Calculated properties

A surface Hf atom (bonded to 5 O and F, and to Cl of the adsorbate; 3.4 Å below the adsorbate-free surface's top heavy atom) beside intact adsorbed AlCl3 on amorphous HfO$_{2}$ bearing 6.7 fluorine atoms per square nanometer (θ = 0.84 nm⁻²) was studied in r²SCAN ΔSCF on r²SCAN+rVV10 geometries (remark: its lab check passed, but had no case like this; one small patch, and a learned potential made the glass; the surface is metastable, as it has a lower form; less sure for a transition metal in a compound), where its Hf 4f7/2 chemical shift referenced to the substrate's own Hf 4f7/2 line equals 0.61 eV, its Hf 4f7/2 CLS in the initial-state approximation, relative to the substrate peak equals 0.59 eV and its final-state (screening) contribution to the Hf 4f7/2 binding energy shift from the substrate line equals 0.02 eV.